With r2SCAN meta-GGA, we obtain for an added Ru atom in a-Y₂O₃ (charge state -1, ground-state site in each structural model, averaged over models) (remark: a learned potential made the glass; charge or spin leaves the guest in some cells) a Bader partial charge of ruthenium of -0.18 e and a total magnetic moment of 1 Bohr magnetons.